RbInGe₂Br₈ (P1̄, No. 2) | hybrid DFT (HSE06) | theoretical Eg (1L) 3.45 eV